Simulation summary

* monoclinic hafnium oxide (No. 14), Au_i, charge +2, spin 1/2, about Ci symmetry, nucleus: Au with 4 O at 2.09 to 2.10 Å and 2 Hf at 2.61 Å, part of the defect and with the most spin: HSE06 (remark: this charge is never the stable one) site spin magnetisation (Voronoi-cell integration) 0.451 electrons, l = 0 projected spin population in the atom's PAW sphere -0.023 electrons, spin-up minus spin-down p occupation in the atom's PAW sphere -0.017 electrons, Nd↑ − Nd↓ in the atom's PAW sphere 0.481 electrons